Calculated properties

AgCuAl2Te4 (#121) (temperature: 300, mass of: Te, mass: 79.0) was studied in Boltzmann equation in r²SCAN, with Te's mass set to 79, where its average lattice thermal conductivity at room temperature (BTE, r2SCAN) with the atomic mass of one element changed equals 3.65 W m⁻¹ K⁻¹, its largest principal value of the r2SCAN BTE lattice thermal conductivity tensor at room temperature with the mass of one element artificially altered equals 4.05 W m⁻¹ K⁻¹, its lattice thermal conductivity along the least conductive direction at room temperature (BTE, r2SCAN, one element's atomic mass modified) equals 2.87 W m⁻¹ K⁻¹, its ratio of maximum to minimum directional lattice thermal conductivity at room temperature from the Boltzmann transport equation with r2SCAN and an altered atomic mass for one element equals 1.41, its direction-averaged κ_L at room temperature without isotope scattering (r2SCAN phonon BTE, modified atomic mass for one element) equals 3.68 W m⁻¹ K⁻¹ and its mean relative phonon linewidth at room temperature (BTE, r2SCAN, one element's mass changed) equals 1.80 %.
Within Boltzmann equation in r²SCAN, with Cu's mass set to 197, delafossite copper aluminum dioxide (#166) (temperature: 300, mass of: Cu, mass: 197.0) is found to have an average lattice thermal conductivity at room temperature (BTE, r2SCAN) with the atomic mass of one element changed of 61.20 W m⁻¹ K⁻¹, a largest principal value of the r2SCAN BTE lattice thermal conductivity tensor at room temperature with the mass of one element artificially altered of 74.93 W m⁻¹ K⁻¹, a lattice thermal conductivity along the least conductive direction at room temperature (BTE, r2SCAN, one element's atomic mass modified) of 54.34 W m⁻¹ K⁻¹, a ratio of maximum to minimum directional lattice thermal conductivity at room temperature from the Boltzmann transport equation with r2SCAN and an altered atomic mass for one element of 1.38, a direction-averaged κ_L at room temperature without isotope scattering (r2SCAN phonon BTE, modified atomic mass for one element) of 63.97 W m⁻¹ K⁻¹ and a mean relative phonon linewidth at room temperature (BTE, r2SCAN, one element's mass changed) of 1.97 %.
Within Boltzmann equation in r²SCAN, with Ta's mass set to 145, TiTaRu4AlSi (P4/mmm) (temperature: 300, mass of: Ta, mass: 145.0) (remark: without scattering by electrons) is found to have an average lattice thermal conductivity at room temperature (BTE, r2SCAN) with the atomic mass of one element changed of 18.18 W m⁻¹ K⁻¹, a largest principal value of the r2SCAN BTE lattice thermal conductivity tensor at room temperature with the mass of one element artificially altered of 18.29 W m⁻¹ K⁻¹, a lattice thermal conductivity along the least conductive direction at room temperature (BTE, r2SCAN, one element's atomic mass modified) of 17.97 W m⁻¹ K⁻¹, a ratio of maximum to minimum directional lattice thermal conductivity at room temperature from the Boltzmann transport equation with r2SCAN and an altered atomic mass for one element of 1.02, a direction-averaged κ_L at room temperature without isotope scattering (r2SCAN phonon BTE, modified atomic mass for one element) of 20.61 W m⁻¹ K⁻¹ and a κ_ph,a (300 K, r2SCAN BTE, modified mass for one atomic species) of 18.29 W m⁻¹ K⁻¹.
Within Boltzmann equation in r²SCAN, with Si's mass set to 56, AlGe2Si2As (#156) (temperature: 300, mass of: Si, mass: 56.0) is found to have an average lattice thermal conductivity at room temperature (BTE, r2SCAN) with the atomic mass of one element changed of 61.36 W m⁻¹ K⁻¹, a largest principal value of the r2SCAN BTE lattice thermal conductivity tensor at room temperature with the mass of one element artificially altered of 64.02 W m⁻¹ K⁻¹, a lattice thermal conductivity along the least conductive direction at room temperature (BTE, r2SCAN, one element's atomic mass modified) of 56.05 W m⁻¹ K⁻¹, a ratio of maximum to minimum directional lattice thermal conductivity at room temperature from the Boltzmann transport equation with r2SCAN and an altered atomic mass for one element of 1.14, a direction-averaged κ_L at room temperature without isotope scattering (r2SCAN phonon BTE, modified atomic mass for one element) of 66.53 W m⁻¹ K⁻¹ and a mean relative phonon linewidth at room temperature (BTE, r2SCAN, one element's mass changed) of 0.36 %.